TiCO4 (No. 186); DFT (PBEsol); density 2.104 g/cm³; mean distance to the nearest neighbour 1.445 Å; lattice constant a 5.177 Å; lattice constant c 8.423 Å; mean distance from the C site to its 4 nearest neighbours 1.376 Å
SnHfMg2O6 (No. 87); DFT (PBE); density 5.963 g/cm³; mean distance to the nearest neighbour 2.095 Å; lattice constant a 5.583 Å; lattice constant c 7.895 Å; mean distance from the Mg site to its 8 nearest neighbours 2.571 Å
rock-salt RbI (Fm-3m); DFT (r2SCAN); density 3.476 g/cm³; mean distance to the nearest neighbour 3.702 Å; lattice constant a 7.404 Å; mean distance from the Rb site to its 6 nearest neighbours 3.702 Å [experiment: density = 3.551 g/cm³ (cubic, single crystal, 300 K), a = 7.346 Å (NaCl type)]
TiO2 (Pnma); DFT (PBEsol); density 2.647 g/cm³; mean distance to the nearest neighbour 1.848 Å; lattice constant a 5.986 Å; lattice constant b 3.770 Å; lattice constant c 8.882 Å; mean distance from the Ti site to its 5 nearest neighbours 1.891 Å [experiment: TiO2 (phase not stated): density = 4.26 g/cm³]
HfZr2GeO8 (P-4m2); DFT (PBE); density 6.903 g/cm³; mean distance to the nearest neighbour 2.018 Å; lattice constant a 3.549 Å; lattice constant c 10.73 Å; mean distance from the Ge site to its 4 nearest neighbours 1.979 Å
PbSiPSb (No. 160); rev-vdW-DF2; density 5.025 g/cm³; mean distance to the nearest neighbour 2.451 Å; lattice constant a 4.071 Å; lattice constant c 26.80 Å; mean distance from the P site to its first shell of neighbours 2.222 Å
GaInSb2 (No. 156); DFT (PBEsol); density 5.628 g/cm³; mean distance to the nearest neighbour 2.698 Å; lattice constant a 4.452 Å; lattice constant c 7.358 Å; mean distance from the Sb site to its 4 nearest neighbours 2.739 Å
B1 yttrium monosulfide; DFT (PBEsol); density 4.939 g/cm³; mean distance to the nearest neighbour 2.730 Å; lattice constant a 5.459 Å; mean distance from the S site to its 6 nearest neighbours 2.730 Å [experiment: density = 4.95 g/cm³, a = 5.49 Å]
KLaSn2O6 (Fm-3m); DFT (r2SCAN); density 6.387 g/cm³; mean distance to the nearest neighbour 2.193 Å; lattice constant a 8.102 Å; shortest distance from Sn to another atom 2.026 Å
SiSn (No. 225); DFT (PBEsol); density 5.627 g/cm³; mean distance to the nearest neighbour 2.788 Å; lattice constant a 5.575 Å; shortest distance from Sn to another atom 2.788 Å
CaLi4Se2I2 (No. 123); DFT (PBEsol); density 3.396 g/cm³; mean distance to the nearest neighbour 2.636 Å; lattice constant a 4.609 Å; lattice constant c 11.04 Å; mean distance from the Ca site to its 6 nearest neighbours 3.104 Å
GaAl3Sr (No. 66); DFT (PBE); density 3.543 g/cm³; mean distance to the nearest neighbour 2.801 Å; lattice constant a 6.332 Å; lattice constant b 11.09 Å; lattice constant c 6.360 Å
TeMoO6 (No. 123); DFT (PBE); density 4.748 g/cm³; mean distance to the nearest neighbour 1.902 Å; lattice constant a 5.406 Å; lattice constant c 3.824 Å
BaCaZr2O6 (Imm2); DFT (PBE); density 5.298 g/cm³; mean distance to the nearest neighbour 2.191 Å; lattice constant a 5.917 Å; lattice constant b 8.238 Å; lattice constant c 5.862 Å; mean distance from the Zr site to its 6 nearest neighbours 2.120 Å
chalcopyrite AGS (No. 122), space group Cc before optimization; DFT (PBEsol); density 4.795 g/cm³; mean distance to the nearest neighbour 2.341 Å; lattice constant a 5.650 Å; lattice constant c 10.49 Å; shortest distance from Ag to another atom 2.500 Å [experiment: density = 4.72 g/cm³ (chalcopyrite, X-ray), a = 5.755 Å]
SnZrSr2O6 (No. 38); DFT (PBEsol); density 5.795 g/cm³; mean distance to the nearest neighbour 2.189 Å; lattice constant a 8.155 Å; lattice constant b 5.813 Å; lattice constant c 5.817 Å; mean distance from the Sn site to its 4 nearest neighbours 2.033 Å
LISe (LiInSe2) (No. 123); DFT (PBE); density 5.264 g/cm³; mean distance to the nearest neighbour 2.739 Å; lattice constant a 4.013 Å; lattice constant c 5.478 Å; shortest distance from In to another atom 2.739 Å [experiment: LiInSe2 (orthorhombic, Pna21): density = 4.47 g/cm³]
Cs2KLiCl4 (P4mm); DFT (PBEsol); density 2.735 g/cm³; mean distance to the nearest neighbour 2.830 Å; lattice constant a 4.983 Å; lattice constant c 11.10 Å; mean distance from the K site to its 5 nearest neighbours 2.973 Å
MoNb3S8 (No. 187); PBE+D3(BJ); density 4.754 g/cm³; mean distance to the nearest neighbour 2.449 Å; lattice constant a 3.263 Å; lattice constant c 23.91 Å; mean distance from the Nb site to its 6 nearest neighbours 2.457 Å
CoPdOTe (No. 160); DFT (PBEsol); density 8.197 g/cm³; mean distance to the nearest neighbour 2.104 Å; lattice constant a 3.173 Å; lattice constant c 21.53 Å
SiGe (No. 166); DFT (LDA); density 4.030 g/cm³; mean distance to the nearest neighbour 2.354 Å; lattice constant a 3.888 Å; lattice constant c 19.02 Å; mean distance from the Ge site to its 4 nearest neighbours 2.393 Å
PtHfTe4 (No. 10); PBE+D3(BJ); density 9.075 g/cm³; mean distance to the nearest neighbour 2.771 Å; lattice constant a 6.071 Å; lattice constant b 3.993 Å; lattice constant c 6.674 Å; β of the conventional cell 91.05 °
Ca2MnNiO6 (P4/mmm); DFT (PBEsol); density 4.731 g/cm³; mean distance to the nearest neighbour 1.984 Å; lattice constant a 3.731 Å; lattice constant c 7.307 Å; mean distance from the Ni site to its 6 nearest neighbours 1.855 Å
L10 CuNi; DFT (PBE); density 8.939 g/cm³; mean distance to the nearest neighbour 2.509 Å; lattice constant a 2.509 Å; lattice constant c 3.607 Å; mean distance from the Ni site to its 12 nearest neighbours 2.523 Å